First-principles data

1. amorphous In-Ga-Zn oxide (In:Ga:Zn = 2:1:2), O atom (bonded to 3 In; 3.25 Å from the defect) at an O vacancy with one H 2.9 Å away (charge -1; as H on metal; the missing O was bonded to 2 Ga and 1 Zn; the metals nearest to the vacant site are In at 2.1 Å, In at 2.1 Å, Zn at 2.2 Å, Zn at 3.3 Å and Ga at 3.4 Å): r²SCAN (remark: such values missed their lab check; a learned potential made the glass; it may ionize in a larger cell; metals trap two of the electrons, and in HSE06 such forms are almost never as stable as charge +1; includes a lasting rearrangement of the glass) quadrupole coupling C_Q of ¹⁷O 3.72 MHz, field-gradient asymmetry η 0.24
2. a-InGaO (In:Ga = 2:1), O atom (bonded to 3 Ga at 1.85 to 2.02 Å), defect-free, quenched sample 3: r2SCAN with semicore states (remark: such values missed their lab check; a learned potential made the glass) quadrupole coupling C_Q of ¹⁷O 3.99 MHz
3. amorphous In-Zn oxide (In:Zn = 1:3), O atom (bonded to 4 Zn at 1.95 to 2.02 Å), defect-free, quenched sample 5: LAK on r2SCAN geometries (remark: such values missed their lab check; a learned potential made the glass) quadrupole coupling C_Q of ¹⁷O -2.24 MHz
4. a-InGaO (In:Ga = 1:2), O atom (bonded to 3 In and 1 Ga at 1.88 to 2.43 Å), defect-free, quenched sample 4: r2SCAN with semicore states (remark: such values missed their lab check; a learned potential made the glass) quadrupole coupling C_Q of ¹⁷O -2.99 MHz